| Compound | Space group | Theory | Remark | Heat of formation [eV/atom] |
|---|---|---|---|---|
| sodium strontium vanadium oxide Na2SrV4O12 | P4/nbm | DFT-LDA | doubtful: it includes the strain energy of another functional's geometry | -2.71 |